Calculated properties

SrH2PbO2BrCl [Cm] was studied in PBEsol+D3(BJ), where its energy relative to the composition-weighted average of SrH2PbO2Br2 and SrH2PbO2Cl2 in their Cm forms equals 5.996 meV per atom.